Simulation summary

According to r2SCAN, Va_V⁰ in MgVSiO₅ (Cc) (32-atom supercell) has a net spin moment of the cell of 1 μB.
According to SOGGA, Ge_Bi in Cs₄Au₂AsBi (Amm2) (sublattice concentration 1/4) has a net spin moment of the cell of 1 μB and a largest spin moment on one atom of 0.181 μB.
According to PBEsol, Ba_Cs in Cs₂ZnS₂ (Ibam) (sublattice concentration 1/12) (remark: doubtful: the moment doesn't fit the electron count, so bands are partly filled on this k-mesh) has a net spin moment of the cell of 0.889 μB and a largest spin moment on one atom of 0.114 μB.
According to mBJ, Cd substituting for Bi (site 1 of 2) in BiTaO4 (P-1) (1 in 4) has a net spin moment of the cell of 1 μB and a largest spin moment on one atom of 0.262 μB.
At the r²SCAN+rVV10 level, Mg_Al (site 2 of 4) in Ga₂Al₄AsSb₅ (P3m1) (sublattice concentration 1/16) (remark: doubtful: the moment doesn't fit the electron count, so bands are partly filled on this k-mesh) shows a net spin moment of the cell of 0.543 μB and a largest spin moment on one atom of 0.051 μB.
According to r2SCAN, Va_Al⁰ (site 1 of 2) in InAl₃P₂As₂ (Amm2) (32-atom supercell) has a net spin moment of the cell of 0.999 μB and a largest spin moment on one atom of 0.147 μB.
At the PBEsol level, Va_Br⁰ in vacancy-ordered double perovskite cesium hexabromotellurate (Fm-3m) (36-atom supercell) shows a net spin moment of the cell of 1 μB and a largest spin moment on one atom of 0.345 μB.
According to PBEsol, Cu_Ni in O1-nickel dioxide (sublattice concentration 1/9) has a net spin moment of the cell of 1 μB and a largest spin moment on one atom of 0.515 μB.